Calculations on [TeOF₃(OH)₂]⁻ + HF = [TeOF₄(OH)]⁻ + H₂O (aqueous) with LC-ωPBE-D3(BJ)/SMD//B3LYP-D4 with no outer waters (remark: not checked against measurements, and ωB97M-V/SMD's mean absolute error on binding constants is 8.1 log units) yield a log10 of the equilibrium constant at 25 °C of 3.4.
Calculations on anti-site disordering in Al₄Ca (space group No. 139) (degree of long-range order η = 0.75, 1 for perfect order, 0 for a random alloy) with DFT (PBEsol) (remark: the lattice partly rebuilt itself on relaxing; a cell changed shape, which a film might not allow) yield a shortest distance from Ca to the nearest Ca of 3.14 Å, a shortest distance from Ca to the nearest Al of 2.84 Å and a shortest distance from Al to the nearest Al of 2.51 Å.